Computed values

crystal; case; observed; functional; IP [eV]
AlN(10-10) surface; film 13.6 angstroms in thickness; AlN (P63mc): ionisation energy = 9.5 eV (air-exposed epitaxial film, unchanged after sputter and anneal, synchrotron ARUPS); r2SCAN+D3(BJ); 5.80